At the ωB97X-D3(BJ) level, the gas-phase silylation MoO2Cl2 + SiHCl3 → MoO2(SiCl3)Cl + HCl shows a ΔS‡ (298 K, 1 bar, singlet path, vs. separated reactants) of -156.8 J/(mol K) and a zero-point energy of the singlet transition state relative to the separated reactants of -7.1 kJ mol⁻¹.
At the ωB97X-D3(BJ) level, the gas-phase abstraction Ru(chd)(CO)3 + OH → Ru(cyclo[CH2CHCHCHCHCH])(CO)3 + H2O (chd: 1,3-cyclohexadiene) shows a ΔS‡(298 K, 1 bar) relative to separated reactants on the doublet surface of -129.8 J/(mol K) and a change in zero-point energy on going from the free reactants to the doublet transition state of -3.1 kJ mol⁻¹.
At the ωB97X-D3(BJ) level, the oxidative addition reaction PtCl₂(CO) + CH₃CH₂I → Pt(C₂H₅)Cl₂I(CO) in the gas phase shows a ΔS‡ (298 K, 1 bar, singlet path, vs. separated reactants) of -176.9 J/(mol K) and a zero-point energy of the singlet transition state relative to the separated reactants of -0.7 kJ mol⁻¹.
According to ωB97X-D3(BJ), the ligand redistribution VOCl₃(g) + AlH₃(g) → VH(O)Cl₂(g) + AlH₂Cl(g) has a ΔS‡ (298 K, 1 bar, singlet path, vs. separated reactants) of -148.9 J/(mol K) and a zero-point energy of the singlet transition state relative to the separated reactants of 10.0 kJ mol⁻¹.
According to ωB97X-D3(BJ), the gas-phase reaction RuO4 + Si(OH)(NH2)3 → RuO3(OSi(NH2)3)(OH) (second reactant: a molecular model of a silanol on nitride; surface modeled: silicon nitride) has a ΔS‡ (298 K, 1 bar, singlet path, vs. separated reactants) of -168.4 J/(mol K) and a zero-point energy of the singlet transition state relative to the separated reactants of -5.4 kJ mol⁻¹.
According to ωB97X-D3(BJ), the gas-phase reaction MoO2Br2 + Si(OH)(OSiH3)3 → MoO2(OSi(OSiH3)3)Br + HBr (second reactant: a molecular model of a lone silanol; surface modeled: silica) has a ΔS‡ (298 K, 1 bar, singlet path, vs. separated reactants) of -223.2 J/(mol K) and a zero-point energy of the singlet transition state relative to the separated reactants of -7.6 kJ mol⁻¹.
At the ωB97X-D3(BJ) level, the gas-phase ligand exchange SiH2I2 + Al(C2H5)3 → SiHI2CH2CH3 + AlH(C2H5)2 shows a ΔS‡ (298 K, 1 bar, singlet path, vs. separated reactants) of -209.2 J/(mol K) and a zero-point energy of the singlet transition state relative to the separated reactants of 11.9 kJ mol⁻¹.
According to ωB97X-D3(BJ), the gas-phase reaction Hf(CH3)2Cp2 + B(OH)(OSiH3)2 → Hf(OB(OSiH3)2)(CH3)Cp2 + CH4 (second reactant: a molecular model of boron's hydroxyl; surface modeled: silica) has a ΔS‡ (298 K, 1 bar, singlet path, vs. separated reactants) of -218.5 J/(mol K) and a zero-point energy of the singlet transition state relative to the separated reactants of 1.5 kJ mol⁻¹.
At the ωB97X-D3(BJ) level, the gas-phase oxidative addition CoCp(CO) + H2O → CoHCp(OH)(CO) shows an activation entropy ΔS‡ at 298 K and 1 bar (triplet pathway, relative to isolated reactants) of -136.1 J/(mol K) and a ZPE correction to ΔH‡ (triplet surface, relative to separated reactants) of -6.9 kJ mol⁻¹.
According to ωB97X-D3(BJ), the gas-phase addition reaction of WOF₄ with SiH₄ giving W(SiH₃)(OH)F₄ has a ΔS‡ (298 K, 1 bar, singlet path, vs. separated reactants) of -135.3 J/(mol K) and a zero-point energy of the singlet transition state relative to the separated reactants of -0.5 kJ mol⁻¹.
According to ωB97X-D3(BJ), the gas-phase protolysis RuCp2 + HCOOH → Ru(HCOO)Cp + CpH has a ΔS‡ (298 K, 1 bar, singlet path, vs. separated reactants) of -142.8 J/(mol K) and a zero-point energy of the singlet transition state relative to the separated reactants of -4.3 kJ mol⁻¹.
At the ωB97X-D3(BJ) level, the gas-phase oxidative addition MoCp2 + SiH2Cl2 → Mo(SiH2Cl)Cp2Cl (remark: spin-contaminated) shows a ΔS‡ (298 K, 1 bar, singlet path, vs. separated reactants) of -189.8 J/(mol K) and a zero-point energy of the singlet transition state relative to the separated reactants of 5.3 kJ mol⁻¹.
At the ωB97X-D3(BJ) level, the gas-phase reaction MoOCl4 + C6H5OH → Mo(OC6H5)(OH)Cl4 (second reactant: a molecular model of a phenolic hydroxyl; surface modeled: an oxidised carbon mask, or a resist) shows a ΔS‡ (298 K, 1 bar, singlet path, vs. separated reactants) of -182.3 J/(mol K) and a zero-point energy of the singlet transition state relative to the separated reactants of -6.5 kJ mol⁻¹.
At the ωB97X-D3(BJ) level, the ligand redistribution SiBr₄(g) + Zn(C₂H₅)₂(g) → SiBr₃CH₂CH₃(g) + Zn(C₂H₅)Br(g) shows a ΔS‡ (298 K, 1 bar, singlet path, vs. separated reactants) of -183.7 J/(mol K) and a zero-point energy of the singlet transition state relative to the separated reactants of 2.9 kJ mol⁻¹.
According to ωB97X-D3(BJ), the gas-phase protolysis TiI4 + CH3OH → Ti(CH3O)I3 + HI has a ΔS‡ (298 K, 1 bar, singlet path, vs. separated reactants) of -130.6 J/(mol K) and a zero-point energy of the singlet transition state relative to the separated reactants of -13.8 kJ mol⁻¹.
According to ωB97X-D3(BJ), the homogeneous gas reaction Si(CH₃)₄ + SiH₂ → CH₃SiH₂Si(CH₃)₂CH₃ (bond insertion) has a ΔS‡ (298 K, 1 bar, singlet path, vs. separated reactants) of -153.7 J/(mol K) and a zero-point energy of the singlet transition state relative to the separated reactants of 13.2 kJ mol⁻¹.
According to ωB97X-D3(BJ), the gas-phase reaction HCl + SiF(OSiH3)3 → HF + SiCl(OSiH3)3 (second reactant: a molecular model of a fluoride; surface modeled: silica) has a ΔS‡ (298 K, 1 bar, singlet path, vs. separated reactants) of -159.1 J/(mol K) and a zero-point energy of the singlet transition state relative to the separated reactants of 7.8 kJ mol⁻¹.
At the ωB97X-D3(BJ) level, the gas-phase reaction SiF₄ + N₂H₄ → SiF₃NHNH₂ + HF shows a ΔS‡ (298 K, 1 bar, singlet path, vs. separated reactants) of -147.9 J/(mol K) and a zero-point energy of the singlet transition state relative to the separated reactants of -4.4 kJ mol⁻¹.
At the ωB97X-D3(BJ) level, the gas-phase ligand exchange MoO2Cl2 + SiH2Cl2 → MoH(O)2Cl + SiHCl3 shows a ΔS‡ (298 K, 1 bar, singlet path, vs. separated reactants) of -171.6 J/(mol K) and a zero-point energy of the singlet transition state relative to the separated reactants of 4.1 kJ mol⁻¹.
At the ωB97X-D3(BJ) level, the gas-phase reaction MoCl5 + Si(OH)2(OSiH3)2 → Mo(OSi(OH)(OSiH3)2)Cl4 + HCl (second reactant: a molecular model of a geminal silanol; surface modeled: silica) shows a ΔS‡(298 K, 1 bar) relative to separated reactants on the doublet surface of -213.6 J/(mol K) and a change in zero-point energy on going from the free reactants to the doublet transition state of -8.2 kJ mol⁻¹.
According to ωB97X-D3(BJ), the gas-phase reaction HfI4 + cyclo[NHSiH2NHSiH2] → Hf(NHSiH2NHSiH2I)I3 (second reactant: a molecular model of a silazane ring of two Si; surface modeled: silicon nitride) (remark: a structure keeps a stray imaginary mode) has a ΔS‡ (298 K, 1 bar, singlet path, vs. separated reactants) of -172.8 J/(mol K) and a zero-point energy of the singlet transition state relative to the separated reactants of 6.5 kJ mol⁻¹.
According to ωB97X-D3(BJ), the gas-phase reaction SiH₂Cl₂ + HI → SiHCl₂I + H₂ has a ΔS‡ (298 K, 1 bar, singlet path, vs. separated reactants) of -132.8 J/(mol K) and a zero-point energy of the singlet transition state relative to the separated reactants of 2.9 kJ mol⁻¹.
At the ωB97X-D3(BJ) level, the ligand redistribution NbF₅(g) + SiCl₄(g) → NbClF₄(g) + SiCl₃F(g) shows a ΔS‡ (298 K, 1 bar, singlet path, vs. separated reactants) of -163.0 J/(mol K) and a zero-point energy of the singlet transition state relative to the separated reactants of 2.4 kJ mol⁻¹.
According to ωB97X-D3(BJ), the gas-phase reaction SiCl(CH3)3 + cyclo[OSiH2OSiH2OSiH2OSiH2] → Si(CH3)3(OSiH2OSiH2OSiH2OSiH2Cl) (second reactant: a molecular model of a siloxane ring of four Si; surface modeled: silica) has a ΔS‡ (298 K, 1 bar, singlet path, vs. separated reactants) of -207.3 J/(mol K) and a zero-point energy of the singlet transition state relative to the separated reactants of 8.0 kJ mol⁻¹.
At the ωB97X-D3(BJ) level, the gas-phase oxygen transfer Ir(acac) + N2O → IrO(acac) + N2 (acac: acetylacetonate) shows an activation entropy ΔS‡ at 298 K and 1 bar (triplet pathway, relative to isolated reactants) of -141.8 J/(mol K) and a ZPE correction to ΔH‡ (triplet surface, relative to separated reactants) of -0.6 kJ mol⁻¹.
At the ωB97X-D3(BJ) level, the gas-phase reaction GeH₄ + HI → GeH₃I + H₂ shows a ΔS‡ (298 K, 1 bar, singlet path, vs. separated reactants) of -111.8 J/(mol K) and a zero-point energy of the singlet transition state relative to the separated reactants of 5.2 kJ mol⁻¹.
According to ωB97X-D3(BJ), the gas-phase reaction HfI4 + Si(OSiH3)3 → HfI3 + SiI(OSiH3)3 (second reactant: a molecular model of an E′ centre, which is a threefold Si with an unpaired electron; surface modeled: silica) (remark: another of the model's groups binds in the highest saddle, which may lie too low) has a ΔS‡(298 K, 1 bar) relative to separated reactants on the doublet surface of -220.0 J/(mol K) and a change in zero-point energy on going from the free reactants to the doublet transition state of 5.1 kJ mol⁻¹.
According to ωB97X-D3(BJ), the gas-phase reaction HfI4 + Si(NH2)3 → HfI3 + SiI(NH2)3 (second reactant: a molecular model of a K centre, which is a threefold Si with an unpaired electron; surface modeled: silicon nitride) (remark: another of the model's groups binds in the highest saddle, which may lie too low) has a ΔS‡(298 K, 1 bar) relative to separated reactants on the doublet surface of -192.1 J/(mol K) and a change in zero-point energy on going from the free reactants to the doublet transition state of 10.2 kJ mol⁻¹.
According to ωB97X-D3(BJ), the oxidative addition reaction Ru(CH₂CHCHCH₂)(CO)₂ + Si₂H₆ → Ru(CH₂CHCHCH₂)(SiH₃)₂(CO)₂ in the gas phase has a ΔS‡ (298 K, 1 bar, singlet path, vs. separated reactants) of -179.7 J/(mol K) and a zero-point energy of the singlet transition state relative to the separated reactants of 6.0 kJ mol⁻¹.
According to ωB97X-D3(BJ), the gas-phase protolysis MnCp2 + N2H4 → Mn(NH2NH)Cp + CpH (remark: a ground state's spin is unsure) has an activation entropy at 298 K and 1 bar (from separated reactants, sextet path) of -154.7 J/(mol K) and a zero-point contribution to the activation enthalpy (from separated reactants, sextet path) of -10.8 kJ/mol.
According to ωB97X-D3(BJ), the reaction In(CH₃)₃(g) + SiHCl₃(g) → In(SiCl₃)(CH₃)₂(g) + CH₄(g) has a ΔS‡ (298 K, 1 bar, singlet path, vs. separated reactants) of -160.9 J/(mol K) and a zero-point energy of the singlet transition state relative to the separated reactants of -1.9 kJ mol⁻¹.
At the ωB97X-D3(BJ) level, the reaction Ga(C₂H₅)₃(g) + Si₂H₆(g) → Ga(C₂H₅)₂(SiH₃)(g) + SiH₃CH₂CH₃(g) shows a ΔS‡ (298 K, 1 bar, singlet path, vs. separated reactants) of -191.1 J/(mol K) and a zero-point energy of the singlet transition state relative to the separated reactants of 13.4 kJ mol⁻¹.